First-principles data

a-InGaZnO$_4$ obtained at a quenching rate of 270 K ps⁻¹, O atom (bonded to 1 In and 2 Ga; 3.49 Å from the defect) at an O vacancy holding one H (charge -1; as H on metal; the missing O was bonded to 1 In and 2 Ga; nearest metals Ga at 1.7 Å, Ga at 1.8 Å, In at 2.5 Å, Ga at 3.4 Å and Zn at 3.4 Å); LAK on r2SCAN geometries (remark: such values missed their lab check; a learned potential made the glass; metals trap two of the electrons, and in HSE06 such forms are almost never as stable as charge +1; includes a lasting rearrangement of the glass); C_Q(¹⁷O) 5.83 MHz